Crystal & Space group & System & Method & Remark & Result \\
\hline
pristine (010) surface of β-Ga2O3 & - & ordered monolayer of the thiol C8H18S (R-SH → RS* + H*, R = octyl, H* on a surface anion), 4.37 molecules per nm², 3 per cell & rev-vdW-DF2 & - & number of gauche bonds in the tails 0 per cell; mean number of bonds to the surface 1.33 per molecule; mean bond length from the molecule's S to the surface's Ga 2.34 Å \\
amorphous In-Ga-Zn-O (In:Ga:Zn = 3:1:2) & - & O atom (bonded to 1 In, 2 Ga and 1 Zn; 3.99 Å from the defect) at interstitial H (charge +1; as a hydroxyl; nearest metals In at 2.4 Å, In at 2.4 Å, Ga at 2.4 Å, Zn at 2.6 Å and Zn at 3.2 Å) & r2SCAN & not checked against measurements; a learned potential made the glass; without the cell's charged background, about 0.2 eV higher per unit of positive charge; with the core hole its sign may differ & initial-state O 1s binding-energy shift (relative to its element's mean in the defect-free film) 0.17 eV; initial-state O 1s binding-energy shift (relative to the same atom without the defect) 0.14 eV \\
ordered GeSe0.75S0.25 & P-1 & Cr incorporated on the Ge sublattice (Cr_{Ge}), an ordered alloy, on the 2i site with 1 S + 2 Se neighbours at a mean 2.53 Å & r2SCAN+rVV10 & - & unpaired electrons (charge +1) 3; unpaired electrons (charge 0) 4; unpaired electrons (charge -1) 5; local moment on the Cr atom (charge +1, in its PAW sphere) 2.97 μB; local moment on the Cr atom (charge 0, in its PAW sphere) 3.37 μB; local moment on the Cr atom (charge -1, in its PAW sphere) 3.57 μB \\
amorphous Si2N2O with surface concentrations [NH2] = 1.7 nm⁻², [OH] = 3.4 nm⁻² and [NH] = 3.4 nm⁻² & - & etch step (*NH)2(*O)Si(OH) + HF(g) + NH3(g) → (*NH)2SiF(OH) + *OH + NH3(g) (HF breaking the Si-O back bond, with NH3 as the proton's relay), at the Si that starts bonded to O at 1.62, O at 1.66, N at 1.70 and N at 1.73 Å, whose 1.66 Å bond breaks, 1.18 nm² cell & r2SCAN+rVV10 & its edge-sharing tetrahedra may be unusually reactive; one patch of a glass that a learned potential made; one site of one small amorphous model; the surface is metastable, as it has a lower form & zero-point correction to the reaction energy (from the separated reactants to the separated products) 0.09 eV \\
W(100) without adsorbates & - & one impact of a neutral 25 eV He atom, incident along the normal, on a line that passes 0.90 Å from W at the top and 1.31 Å from W 1.5 Å below the top, slab at 0 K, depths below the host's highest atom, negative above it & r2SCAN molecular dynamics & one trajectory, not a mean & kinetic energy of the slab (at 0.4 fs) 0.00 eV; kinetic energy of the slab (at 2.2 fs) 0.00 eV; kinetic energy of the slab (at 4.1 fs) 0.00 eV; kinetic energy of the slab (at 6 fs) 0.00 eV; kinetic energy of the slab (at 8.1 fs) 0.03 eV; kinetic energy of the slab (at 10.5 fs) 0.45 eV \\
amorphous In-Ga-Zn oxide (In:Ga:Zn = 1:3:2) & - & Ga atom (bonded to 4 O; 3.81 Å from the defect) at an O vacancy holding one H (charge -1; as H on metal; the missing O was bonded to 2 Ga and 1 Zn; nearest metals Ga at 1.6 Å, Zn at 1.7 Å, Ga at 1.9 Å, Ga at 2.9 Å and Zn at 3.4 Å) & r2SCAN & such values missed their lab check; a learned potential made the glass; it may ionize in a larger cell; metals trap two of the electrons, and in HSE06 such forms are almost never as stable as charge +1 & quadrupole coupling C_Q of ⁷¹Ga -17.2 MHz; field-gradient asymmetry η 0.46 \\
gaseous BiMe2 & - & name: dimethylbismuth & binary-encounter-Bethe (BEB) theory on Hartree-Fock orbitals with an ωB97M-V threshold & this method missed its lab check & peak total electron-impact ionization cross section 11.4 Å² \\
H3PO4-assisted aqueous-phase reaction Ge(OH)3-GeH3 + H2O (Ge–Ge cleavage, Ge cluster model) & - & 3 further explicit waters, etchant at 1 mol/L, associative path & r2SCAN-D4/SMD//B3LYP-D4 & this method missed its lab check; the change with temperature is unreliable; ωB97M-V's barriers for Ge and SiGe are far above those from measured etch rates & log10 of the Eyring rate per bond in s⁻¹ (80 °C, 1 mol/L of etchant) -11.0; log10 of the Eyring rate per bond in s⁻¹ (160 °C, 1 mol/L of etchant) -8.5 \\
rutile SnO2 & P42/mnm & Zn on Sn's site next to Zn on Sn's site, charge -3, spin 1/2, about Cs symmetry, nucleus: Sn with 6 O at 2.00 to 2.10 Å, 2.1 Å from the atom with the most spin & HSE06 & - & net spin on the atom (in its Voronoi cell) -0.007 electrons; net s spin on the atom (in its PAW sphere) -0.005 electrons; net p spin on the atom (in its PAW sphere) -0.008 electrons; net d spin on the atom (in its PAW sphere) -0.001 electrons; net f spin on the atom (in its PAW sphere) 0.002 electrons \\
H transfer from adsorbed CH3OH to the surface, leaving adsorbed CH3O, on Ru(0001) already bearing 1.9 MeCp ligands per square nanometer & - & 1.59 nm² cell & harmonic transition-state theory on rev-vdW-DF2 & this method missed its lab check on clean surfaces' barriers & log10 of the forward rate constant in s⁻¹ (200 °C) 8.4; log10 of the forward rate constant in s⁻¹ (300 °C) 9.1; log10 of the forward rate constant in s⁻¹ (400 °C) 9.7; log10 of the backward rate constant in s⁻¹ (300 °C, per site at unit coverages) 1.6 \\
α-cristobalite SiO2(101) surface with 4.9 single silanol groups per nm² & - & band of the Si-O stretch of OH bonded to Hf and Si (one mode per cell) at the reacting site after the step O-H* + HfBr4 → O-HfBr3* + HBr, 1.6 nm² cell & PBEsol & the product may have lower forms & mean length of the stretching bonds 1.687 Å \\
reaction NiCp(NO)* → Ni(Cp)* + NO* on Ni-terminated δ-Ni2Si(100) (axes b < a < c) precovered with 2.9 N(CH3)2 per nm² & - & 1.05 nm² cell & RPBE//rev-vdW-DF2 & the layer rearranges into a higher form than its reference, and a lower one may exist; an adsorbate's ring lies on the surface, and has nearly left its metal; the barrier may be too high, as the path starts above the reactants' lowest state & activation barrier from the adsorbed reactant 1.07 eV \\